| Compound | Space group | Case | Method | Remark | Electron effective mass [mₑ] |
|---|---|---|---|---|---|
| Zr2TiPb3O9 | Cmmm | at p = 3 GPa | r2SCAN+rVV10 | doubtful | 0.76 |
| TiHfO4 | R-3m | at p = 20 GPa | PBE | - | 0.89 |
| Al4TeSeS2 | P3m1 | - | rVV10 | - | 0.62 |
| ZrHf4Se10 | P-3m1 | (0001) in-plane biaxial strain of +2.4%, no out-of-plane cell relaxation | optB88-vdW | - | 0.56 |